Computed values

r2SCAN with independent particles and HSE06's gap, where absorption reaches 1 per μm gives K4Pr2TeSe2S4 in P2, monoclinic (gap: HSE06, wavelength: 589, thickness: 500) (remark: 0.78 eV above the gap) a photon energy at which the absorption coefficient reaches 1 μm⁻¹ of 2.38 eV.
r2SCAN with independent particles and G0W0's gap, where absorption reaches 1 per μm gives GaO in Pbca (gap: G0W0, wavelength: 589, thickness: 500) a photon energy at which the absorption coefficient reaches 1 μm⁻¹ of 3.82 eV.